| Formula | System | Method | Remark | Harmonic vibrational frequency [cm^-1] |
|---|---|---|---|---|
| α-cristobalite SiO2(101) with 4.9 single silanols per nm² | band of the wag of CH2 bonded to C and N (one mode per cell) at the reacting site before the step O-Hf(NEtMe)(OH)2* + H2O → O-Hf(OH)3* + HNEtMe (earlier: Hf(NEtMe)4 binds at O-H and loses NEtMe as HNEtMe, then H2O replaces the grafted group's NEtMe with OH, releasing HNEtMe (twice)), 1.6 nm² cell | rev-vdW-DF2 | such values missed their lab check in r2SCAN+rVV10 | 1332 |